Simulation summary

| crystal | space group | theory | result |
|---|---|---|---|
| Al₂Ga₂Mg | I4/mmm, tetragonal | PET-OMat-S (machine-learned potential) | elastic modulus C44 11.91 GPa; Poisson's ratio νH in the Hill approximation 0.383; speed of sound (longitudinal, polycrystalline) 4.503 km s⁻¹; aggregate shear-wave velocity VS 1.963 km s⁻¹; elastic-constant Debye temperature TD 246.1 K |
| AgNiCo₂ | P4mm, tetragonal | MACE-MPA-0 (machine-learned potential) | elastic modulus C44 80.96 GPa; Poisson's ratio νH in the Hill approximation 0.308; speed of sound (longitudinal, polycrystalline) 5.091 km s⁻¹; aggregate shear-wave velocity VS 2.683 km s⁻¹; elastic-constant Debye temperature TD 381.6 K |
| CoPtCu4 | P-3m1 | PET-OMat-S (machine-learned potential) | elastic modulus C44 49.18 GPa; Poisson's ratio νH in the Hill approximation 0.329; speed of sound (longitudinal, polycrystalline) 4.716 km s⁻¹; aggregate shear-wave velocity VS 2.382 km s⁻¹; elastic-constant Debye temperature TD 342.3 K |
| ordered Zr₀.₅Ti₀.₅Pd | P4/mmm, tetragonal | SevenNet-l3i5 (machine-learned potential) | elastic modulus C44 25.04 GPa; Poisson's ratio νH in the Hill approximation 0.452 |